{"compound": "Ba5P4", "space_group": "Cmce", "system": "(001) surface, ending in 2 Ba over P", "method": "r2SCAN+rVV10", "empty surface states below conduction bottom [eV]": 0.35, "tensile surface stress averaged over directions [N/m]": 0.3}